Within ωB97M-V//ωB97X-D3(BJ), the dissociative (e,2e) ionization of gas-phase As(OH)2 to OH⁺ and neutral As(OH) (remark: not checked against measurements) is found to have a thermochemical reaction threshold ΔE(0 K) of 16.52 eV. the reaction CH3C(CH2)NH2* → CH3C(CH2)NH* + H* on Si-terminated NiSi2(111) was studied in optB88-vdW//rev-vdW-DF2 (remark: the same calculation in rev-vdW-DF2 missed its lab check), where its barrier height from the adsorbed reactant to the transition state equals 0.59 eV and its Ea,app (from the gas-phase reactant) equals -0.56 eV.